Computed values

Q: What does r2SCAN give for InAlCu10 in #189?
A: The mean atomic volume is 12.5 Å^3/atom.

As measured, AlCuSe2 (chalcopyrite, I-42d) has a density of 4.7 g/cm³.
Task: estimate the r2SCAN result for AlCuSe2 in #43.
Answer: lattice parameter a 7.911 Å, unit-cell parameter b 7.914 Å, unit-cell edge length c 11.04 Å, mass density 4.776 g/cm^3 and mean nearest-neighbor separation 2.406 Å

Task: estimate the r2SCAN result for GaCoRuZr in #216.
Answer: mean density of states in a window of roughly ±0.2 eV centred on EF 0.108 states/eV per atom, modulus of rigidity (Hill average) 96.92 GPa, Hill Young's modulus EH 249.8 GPa, C11 324.6 GPa, C12 133.7 GPa and C44 97.92 GPa

Q: What does r2SCAN give for Mo2W5Nb in #131?
A: The mass density is 15.56 g/cm^3, the mean nearest-neighbor separation is 2.744 Å, the lattice parameter a is 6.360 Å and the unit-cell edge length c is 6.352 Å.

Q: What does MS-B86bl give for AsGa3N4 in #25?
A: The mean atomic volume is 12.6 Å^3/atom.

Experimentally, InS (Pnnm) has a density of 5.18 g/cm³.
Q: What does r2SCAN give for InS in Pm-3m?
A: The mass density is 5.938 g/cm^3, the mean nearest-neighbor separation is 2.988 Å, the lattice parameter a is 3.450 Å and the average distance from the S site to its 8 nearest neighbors is 2.988 Å.

Task: estimate the vdW-DF2 result for InSeS in #12.
Answer: lowest zone-centre optic mode frequency (negative when imaginary) 52.08 cm⁻¹

Task: estimate the PBEsol result for AuCuK2Cl6 in #139 (+0.5% biaxial strain in the (001) plane) (remark: doubtful: the gap is so narrow that the bands may be crossed or inverted).
Answer: calculated E_gap 0.07 eV